Calculated properties

Compound; System; Theory; Remark; O 1s binding energy shift without final-state effects, relative to the O average in the defect-free film [eV]; Initial-state contribution to the O 1s binding energy shift, referenced to the same atom with no defect present [eV]
amorphous InGaZnO4 of low density (5.53 g/cm³); "O atom (bonded to 1 In, 1 Ga and 1 Zn; 3.73 Å from the defect) at an O vacancy holding one H (charge +1; as H on metal; the missing O was bonded to 3 In and 1 Ga; nearest metals Ga at 1.9 Å, In at 2.3 Å, In at 2.4 Å, In at 2.5 Å and In at 3.0 Å)"; r2SCAN meta-GGA; "not checked against measurements; a learned potential made the glass; without the cell's charged background, about 0.2 eV higher per unit of positive charge; with the core hole its sign may differ"; -0.01; 0.12